DFT results

Calculations on CoO₈Tc₂Tl (space group C2/m) with r2SCAN+U yield a states at Fermi level with spin-orbit coupling of 0.24 per eV per atom.
Calculations on HfZrTiNi2Pd2As4 (space group Pm) with r2SCAN meta-GGA yield a states at Fermi level with spin-orbit coupling of 0.16 per eV per atom.
Calculations on Am₆NiS₁₄Si₂ (space group P3) with r2SCAN meta-GGA yield a states at Fermi level with spin-orbit coupling of 0.48 per eV per atom.
With r2SCAN meta-GGA, we obtain for AlIrO₆Rh (space group P3̄1c) a states at Fermi level with spin-orbit coupling of 0.23 per eV per atom and a cohesive energy with spin-orbit coupling of 5.08 eV/atom.
Calculations on Zr8Co3Au (space group C222) with r2SCAN meta-GGA yield a states at Fermi level with spin-orbit coupling of 1.14 per eV per atom.
With r2SCAN meta-GGA, we obtain for BaGaGePt₂ (space group I4mm) a states at Fermi level with spin-orbit coupling of 0.47 per eV per atom.
Calculations on Hf₃In₅ (space group Cmmm) with r2SCAN meta-GGA yield a states at Fermi level with spin-orbit coupling of 0.45 per eV per atom.
Calculations on BaAg2InTe4 (space group I-42m) with r2SCAN+rVV10 yield a states at Fermi level with spin-orbit coupling of 0.38 per eV per atom.